crystal	space group	method	bulk modulus B [GPa]
Ca1 Ga1 Mg1 Zn2	I-4m2, #119	DFT-PBEsol	54
Ir3 Mg2 Sb1	P-3m1, #164	PET-MAD-S 1.6 (machine-learned potential)	156
Hg3 S1 Te2	Cmc21, #36	Stillinger-Weber (force field)	48
As1 Ga1 Ge1	R-3m, #166	MACE-MPA-0 (machine-learned potential)	61
stannite Cu2CdSnS4	I-42m	DFT-PBEsol	75
Al4 As1 Se3	I4/mmm, #139	DFT-PBEsol	77
CdZn4S4Te	R3m	Stillinger-Weber (force field)	97
Al1 In6 N7	R3m, #160	PET-OMat-S (machine-learned potential)	126